Formula & Symmetry & Functional & Remark & Result \\
\hline
Mg$_{2}$CdZnO$_{4}$ & I-42m, tetragonal & r²SCAN + SOC & - & r²SCAN bandgap including SOC 1.90 eV \\
DyPSeS$_{3}$ & P-1, triclinic & r²SCAN+rVV10 shifted to the HSE06 gap & 4f levels left out & E$_{onset}$ (direct absorption, α = 1/μm) 2.97 eV; computed energy difference ΔE (absorption onset minus band gap) 0.30 eV; E$_{onset}$ (direct absorption, α = 10/μm) 3.75 eV; direct absorption coefficient at 589 nm 0.00 per μm; ideal solar cell efficiency for a 0.5 μm thick absorber with direct absorption only 4.1 % \\
LiTlUS3 & Cmcm & r²SCAN & - & electron effective mass along a 2.1 mₑ; effective mass of electrons along the crystallographic c axis 2.6 mₑ; conduction-band effective mass along b 6.1 mₑ \\
Ni$_{3}$PdN & Cmmm, orthorhombic & r²SCAN & - & unscreened plasma frequency 2.66 eV; root-mean-square Fermi velocity 1.73 ×10⁵ m/s; bulk resistivity × electron mean free path 13.6 ×10⁻¹⁶ Ω m²; smallest intraband plasma frequency 2.36 eV; Drude plasma energy (maximum over directions) 3.11 eV; ρλ product along the best axis 10.5 ×10⁻¹⁶ Ω m² \\
columbite NiNb$_{2}$O$_{6}$ & - & r²SCAN+U & - & hole effective mass along c 1.6 mₑ; hole effective mass along [100] 7.6 mₑ; hole effective mass along the b axis 12 mₑ \\
K$_{4}$Ge(P$_{2}$S$_{6}$)$_{2}$ & C2/c, monoclinic & r²SCAN+rVV10 shifted to the HSE06 gap & - & refractive index n along [010] at λ = 589 nm 2.14; refractive index along a* (λ = 589 nm) 2.27; n$_{c}$(589 nm) 2.37 \\
Rb$_{4}$PaNp$_{3}$Te$_{8}$ & R-3m, rhombohedral & r²SCAN+rVV10 & - & ρλ figure of merit along the worst transport axis 306 ×10⁻¹⁶ Ω m²; degree of transport spin polarisation 100 % \\
AgAu$_{5}$ & P4/mmm, tetragonal & r²SCAN & - & absorptive part of the interband relative permittivity at 0.5 eV 32; absorptive part of the interband relative permittivity at 0.75 eV 6.8; absorptive part of the interband relative permittivity at 1 eV 2.8; absorptive part of the interband relative permittivity at 1.25 eV 1.4; absorptive part of the interband relative permittivity at 1.5 eV 0.82; absorptive part of the interband relative permittivity at 2 eV 0.47 \\